DFT results

vdW-DF-cx gives WMoN2 in P-3m1 a mean density of states in a window of roughly ±0.4 eV centred on E_F of 0.461 states/eV per atom.
PBEsol predicts that PbSrTi2O6 (lead strontium titanium oxide) in Fm-3m (in the unit cell of BaSrTi2O6) has a calculated E_g^dir of 1.859 eV.
revPBE+D3 gives α-LiBO2 (-1.5% strain applied along the [001] axis) (remark: doubtful) a reciprocal of the direction-averaged inverse hole effective mass of 2.323 m_0.
HSE06 predicts that a sheet of Bi2SeTe2 has a calculated E_g^dir of 1.748 eV.
PBE predicts that In2PSb in P-4m2 (on the lattice of In2PAs) has a mean nearest-neighbour distance of 2.586 Å and an average Sb-site bond length (4 nearest neighbors) of 2.726 Å.
PBEsol predicts that LaFeO3 (lanthanum iron oxide) in Pm-3m has a magnetic moment per atom of 0.54 μB per atom. In experiments on LaFeO3 (orthorhombic perovskite, Pnma), the saturation moment per atom is 0.0088 μB (single crystal, in a saturating field, weak ferromagnetic moment of canted antiferromagnet).
SevenNet-0 (machine-learned potential) gives Hf3Ni2Si3 in Cmcm (+1.6% biaxial strain in the (010) plane) an energy difference ΔE with respect to the unstrained lattice of 3.097 meV atom⁻¹ and a mean in-plane normal stress in the tension-positive convention of 1.987 GPa.
r2SCAN gives Ruddlesden-Popper Sr2TiO4 in I4/mmm ((100) biaxial strain, ε = +0.75%) a lowest zone-center optical phonon frequency (negative if imaginary) of 110.7 1/cm.